Within r²SCAN, Ru₅CrV₆ (space group Immm, #71) is found to have an elastic constant C11 of 375 GPa, an elastic constant C12 of 147 GPa, an elastic constant C13 of 156 GPa, an elastic constant C22 of 393 GPa, an elastic constant C23 of 141 GPa and an elastic constant C33 of 374 GPa.
Within r²SCAN, ordered Ba₁.₅Sr₀.₅Si (space group Pmc2₁, #26) is found to have a bulk modulus B0 of 24 GPa.
SnNi₂LaN (space group Cmcm, #63) was studied in r²SCAN, where its La 5d PDOS per atom integrated over occupied states equals 1.9, its band center ε_5d − EF of occupied La states equals -2.74 eV, its La 4f PDOS per atom integrated over occupied states equals 0.2, its band center ε_4f − EF of occupied La states equals -1.97 eV, its Ni 3d PDOS per atom integrated over occupied states equals 8.8 and its band center ε_3d − EF of occupied Ni states equals -1.89 eV.
Mn₂PuSi₂ (space group I4/mmm, #139) was studied in r²SCAN, where its ρλ product along the least favorable axis equals 55.7 ×10⁻¹⁶ Ω m².